{"compound": "YZrZn2", "space_group": "Fm-3m, No. 225", "method": "r2SCAN+D3(BJ)-ATM", "formation energy [eV/atom]": -0.28}
{"compound": "PbGe2Te3", "space_group": "Cm, No. 8", "system": "-1% biaxial strain parallel to (001)", "method": "DFT (r2SCAN)", "energy relative to the unstrained cell [meV/atom]": 0.948, "mean in-plane stress, positive in tension [GPa]": -0.497}
{"compound": "ordered Ta1.5Nb2.5Au", "space_group": "Amm2, No. 38", "method": "PET-MAD-S 1.6 (machine-learned potential)", "lowest optical phonon at the zone centre (negative if imaginary) [cm⁻¹]": 25.39}
{"compound": "Al5C3N", "space_group": "P63mc, No. 186", "system": "+1.5% biaxial strain parallel to (10-10)", "method": "MVS", "calculated smallest direct gap [eV]": 2.038}
{"compound": "Au2Al2Se3Te", "space_group": "C2, No. 5", "method": "DFT (r2SCAN)", "volume [Å³/atom]": 25.7}
{"compound": "Hf2Ti2Se3S5", "space_group": "P1", "method": "r2SCAN+rVV10", "hole mass (harmonic mean over directions) [m_e]": 0.259, "highest zone-centre vibration of the computed cell [cm⁻¹]": 336.5, "energy of mixing from HfTiS4 and HfTiSe4 in the C2/c structure [meV/atom]": 0.915}
{"compound": "TaCoNi2", "space_group": "Fmmm, No. 69", "method": "EAM (force field)", "volume [Å³/atom]": 12.0}
{"compound": "Y2CSe", "space_group": "P63/mmc, No. 194", "method": "DFT (r2SCAN)", "formation energy [eV/atom]": -1.45}
{"compound": "Cu2CdPbSTe3", "space_group": "Cm, No. 8", "method": "DFT (r2SCAN)", "lowest optical phonon at the zone centre (negative if imaginary) [cm⁻¹]": 45.56}
{"compound": "Sc3Cu4Si2", "space_group": "P-62m, No. 189", "system": "constrained to the Sc3Zn4Si2 lattice", "method": "hybrid DFT (HSE06)", "calculated band gap [eV]": 0.00}
{"compound": "Au2Ag3In", "space_group": "P-6m2, No. 187", "method": "DFT-PBEsol", "density of states within about 0.2 eV of the Fermi level [states/eV per atom]": 0.261, "shear modulus (Hill average) [GPa]": 23.13, "Young's modulus (Hill average) [GPa]": 65.13, "elastic constant C11 [GPa]": 138.5, "elastic constant C12 [GPa]": 108.8, "elastic constant C13 [GPa]": 101.0}
{"compound": "Sr4ZnO5", "space_group": "I4, No. 79", "method": "hybrid DFT (HSE06)", "density [g/cm³]": 5.199, "mean distance to the nearest neighbour [Å]": 2.316, "lattice constant a [Å]": 7.830, "lattice constant c [Å]": 5.166, "mean distance from the Sr site to its 6 nearest neighbours [Å]": 2.546}
{"compound": "Bi3SbS4F4", "space_group": "Pm", "method": "DFT (LDA)", "calculated band gap [eV]": 1.45}
{"compound": "Hf2N2S", "space_group": "Immm", "system": "-1.2% uniaxial strain along [010]", "method": "DFT-PBEsol", "energy relative to the unstrained cell [meV/atom]": 1.833, "uniaxial stress, positive in tension [GPa]": -2.867}
{"compound": "HgHfF6", "space_group": "R-3", "method": "DFT (r2SCAN)", "remark": "doubtful: it relaxed to a cell whose proportions differ from the given one's by over 8%; without LO-TO splitting", "highest zone-center phonon [cm-1]": 618}
{"compound": "FeNiCu2", "space_group": "P4mm, No. 99", "method": "PBEsol+DMFT", "largest lasting moment of a d shell in the paramagnet [μB]": 2.211, "largest instantaneous moment of a d shell [μB]": 2.556}
{"compound": "Ir3Ge", "space_group": "I4/mcm, No. 140", "method": "vdW-DF3-opt2", "formation energy [eV/atom]": -0.06}
{"compound": "Au3Cu2Sn", "space_group": "R32, No. 155", "method": "hybrid DFT (HSE06)", "calculated band gap [eV]": 0.00}
{"compound": "Mg2Hg2S3Se", "space_group": "P3m1, No. 156", "system": "constrained to the Mg2Cd2S3Se lattice", "method": "hybrid DFT (HSE06)", "mean distance to the nearest neighbour [Å]": 2.504, "mean distance from the Hg site to its 4 nearest neighbours [Å]": 2.577}
{"compound": "Ti4AuAsC2", "space_group": "P-6m2", "system": "on the lattice of Ti4AuAsN2", "method": "DFT (r2SCAN)", "resistivity at 300 K [μΩ cm]": 55.5}
{"compound": "VO2(R)", "system": "under uniaxial strain of +1% in the [110] direction", "method": "DFT-PBEsol", "magnetic moment [μB/atom]": 0.33}
{"compound": "Ga4NP2Bi", "space_group": "Pmm2, No. 25", "method": "HISS+SOC", "volume [Å³/atom]": 19.8}
{"compound": "TiMo7", "space_group": "P4/mmm, No. 123", "system": "-1% biaxial strain parallel to (001)", "method": "HISS", "energy relative to the unstrained cell [meV/atom]": 5.818, "mean in-plane stress, positive in tension [GPa]": -6.051}
{"compound": "TiCoAl", "space_group": "I4mm", "system": "-1% uniaxial strain along [001]", "method": "MS1", "density of states within about 0.2 eV of the Fermi level [states/eV per atom]": 0.954, "mean Fermi velocity [10⁵ m/s]": 2.093, "energy relative to the unstrained cell [meV/atom]": 0.391, "uniaxial stress, positive in tension [GPa]": -0.898}
{"compound": "ordered AlAs0.6Sb0.4", "space_group": "Imm2, No. 44", "method": "TM", "formation energy [eV/atom]": -0.24}
{"compound": "LiMn3S4F2", "space_group": "P-3m1, No. 164", "system": "under uniaxial strain of -1% in the [11-20] direction", "method": "PBEsol+DMFT", "largest lasting moment of a d shell in the paramagnet [μB]": 4.636, "largest instantaneous moment of a d shell [μB]": 4.674}
{"compound": "HfNbN2", "space_group": "Pmm2, No. 25", "method": "PET-MAD-S 1.6 (machine-learned potential)", "formation energy [eV/atom]": -1.52}
{"compound": "AlB2", "space_group": "P6/mmm, No. 191", "system": "under uniaxial strain of +1% in the [0001] direction", "method": "MACE-MPA-0 (machine-learned potential)", "volume [Å³/atom]": 8.4}
{"compound": "Li4SrSb2", "space_group": "R-3m, No. 166", "system": "shear strain of +3% between the [1-100] and [0001] directions", "method": "hybrid DFT (HSE06)", "calculated band gap [eV]": 1.07}
{"compound": "Sr2GaO4", "space_group": "I4/mmm, No. 139", "method": "LAK", "formation energy [eV/atom]": -2.50}
{"compound": "ZnTaN2", "space_group": "P4/mmm, No. 123", "method": "DFT-PBEsol", "elastic constant C13 [GPa]": 185.5, "elastic constant C33 [GPa]": 517.8, "elastic constant C44 [GPa]": 107.8, "Drude plasma energy (mean over directions) [eV]": 6.336, "Drude plasma energy (in the basal plane) [eV]": 6.721, "Drude plasma energy (along c) [eV]": 5.486}
{"compound": "CsAuHgTe2", "space_group": "Cmme, No. 67", "method": "optB88-vdW", "calculated smallest direct gap [eV]": 0.914}